Calculated properties

reaction Al(CH3CH(CH2)CH3)* → Al* + CH3CH(CH2)CH3* on Al/Sc-terminated Al3Sc(111) precovered with 13.8 Al per nm², slab area 1.16 × 10⁻¹⁴ cm² per cell by rev-vdW-DF2 => transition-state Al–C bond length for the bond being broken 2.28 Å, modulus of the imaginary harmonic frequency of the transition structure on a rigid slab 25 cm-1, total net Bader charge of the adsorbed species in the TS geometry -0.40 e, zero-point energy correction to the forward activation energy -0.05 eV
the reaction Al(C2H5)2(Cp)* → Al(C2H5)2* + (Cp)* on Al-terminated Al3Ta(110) by rev-vdW-DF2 => transition-state Al–C bond length for the bond being broken 2.99 Å, modulus of the imaginary harmonic frequency of the transition structure on a rigid slab 48 cm-1, total net Bader charge of the adsorbed species in the TS geometry -0.84 e, zero-point energy correction to the forward activation energy -0.01 eV
the reaction Al(Me-amd)(C2H5)* → Al(Me-amd)* + C2H5* on Al-terminated θ-CuAl2(001), Me-amd: N,N'-dimethylacetamidinate by rev-vdW-DF2 => transition-state Al–C bond length for the bond being broken 2.20 Å, modulus of the imaginary harmonic frequency of the transition structure on a rigid slab 72 cm-1, total net Bader charge of the adsorbed species in the TS geometry -1.42 e, zero-point energy correction to the forward activation energy -0.04 eV
surface reaction Al(C2H5)(ads) + H(ads) → Al(ads) + C2H6(ads) on Al-terminated RuAl(100) by rev-vdW-DF2 => transition-state Al–C bond length for the bond being broken 2.38 Å, length of the forming C-H bond in the transition state 1.51 Å, modulus of the imaginary harmonic frequency of the transition structure on a rigid slab 1362 cm-1, total net Bader charge of the adsorbed species in the TS geometry -0.61 e, zero-point energy correction to the forward activation energy -0.01 eV
surface decomposition of Al(CH3)* to Al* + CH3* on the mixed Al/Ni termination of NiAl(110) by rev-vdW-DF2 => transition-state Al–C bond length for the bond being broken 3.02 Å, modulus of the imaginary harmonic frequency of the transition structure on a rigid slab 65 cm-1, total net Bader charge of the adsorbed species in the TS geometry 0.06 e, zero-point energy correction to the forward activation energy -0.04 eV
reaction Al(N(CH3)2)(EtCp)* → Al(N(CH3)2)* + (EtCp)* on Al/Ir-terminated IrAl(110) by rev-vdW-DF2 => transition-state Al–C bond length for the bond being broken 2.74 Å, modulus of the imaginary harmonic frequency of the transition structure on a rigid slab 147 cm-1, total net Bader charge of the adsorbed species in the TS geometry 0.68 e, zero-point energy correction to the forward activation energy -0.03 eV
the reaction Al(CH3)F* → AlF* + CH3* on Mo(111) by rev-vdW-DF2 => transition-state Al–C bond length for the bond being broken 3.55 Å, modulus of the imaginary harmonic frequency of the transition structure on a rigid slab 101 cm-1, total net Bader charge of the adsorbed species in the TS geometry -0.30 e, zero-point energy correction to the forward activation energy -0.04 eV
reaction Ti(N(CH3)2)2Cl* + Al(CH3)3Cl* → Ti(N(CH3)2)2(CH3)Cl* + Al(CH3)2Cl* on Al-terminated Al3Ti(110) by rev-vdW-DF2 => transition-state Al–C bond length for the bond being broken 2.08 Å, length of the forming Ti-C bond in the transition state 3.65 Å, modulus of the imaginary harmonic frequency of the transition structure on a rigid slab 80 cm-1, total net Bader charge of the adsorbed species in the TS geometry -1.80 e, zero-point energy correction to the forward activation energy -0.01 eV
surface decomposition of Al(CH2CHCH2)* to Al* + CH2CHCH2* on the mixed Al/Rh termination of RhAl(110) by rev-vdW-DF2 => transition-state Al–C bond length for the bond being broken 2.92 Å, modulus of the imaginary harmonic frequency of the transition structure on a rigid slab 76 cm-1, total net Bader charge of the adsorbed species in the TS geometry 0.28 e, zero-point energy correction to the forward activation energy -0.03 eV
reaction Al(EtCp)(CH3)* → Al(CH3)* + (EtCp)* on Al/Co-terminated CoAl(110) by rev-vdW-DF2 => transition-state Al–C bond length for the bond being broken 2.68 Å, modulus of the imaginary harmonic frequency of the transition structure on a rigid slab 163 cm-1, total net Bader charge of the adsorbed species in the TS geometry 0.03 e, zero-point energy correction to the forward activation energy 0.01 eV
reaction Al(CH3)Br2* → AlBr2* + CH3* on Al-terminated γ-TiAl(110) by rev-vdW-DF2 => transition-state Al–C bond length for the bond being broken 2.67 Å, modulus of the imaginary harmonic frequency of the transition structure on a rigid slab 81 cm-1, total net Bader charge of the adsorbed species in the TS geometry -1.45 e, zero-point energy correction to the forward activation energy -0.01 eV